First-principles data

ωB97M-V/SMD//B3LYP-D4 with no outer waters predicts that the dication [Pb(NH2OH)(H2O)5]²⁺ in water (distorted pentagonal pyramidal, singlet, ligand bound by 1 O on N, protonated at amine N; ligand, in any protonation state: hydroxylamine) has a Wiberg bond order from Pb to the ligand's O on N of 0.42, a minimum Pb–water Wiberg bond order of 0.13 and a maximum Pb–OH₂ Wiberg bond index of 0.20.